Compound	Case	Method	Remark	Lower-bound log10 uptake selectivity (rate on bare Si over rate on Al2O3) at 500 °C	Lower-bound log10 uptake selectivity (rate on bare Si over rate on Al2O3) at 600 °C	Upper bound on log₁₀[r_uptake(bare Si)/r_uptake(Al2O3)] at T = 500 °C	Upper bound on log₁₀[r_uptake(bare Si)/r_uptake(Al2O3)] at T = 600 °C
Si(100) (bare, buckled dimers, p(2×2)) vs. Al2O3 (amorphous, 7.2 OH nm⁻²)	initial uptake of Si2H6 with no inhibitor, precursor pressure of 10 Pa	transition-state theory on optB88-vdW//r²SCAN+rVV10 (no better than guessing on published processes)	r2SCAN+rVV10 missed its lab check on sticking probabilities; first steps on ideal surfaces, not a film's selectivity; one patch of a glass that a learned potential made; the limits are for a further step that takes 1 s or no time; the slab has a lower form; this approach missed its lab check on selectivity	3.2	2.8	5.1	4.5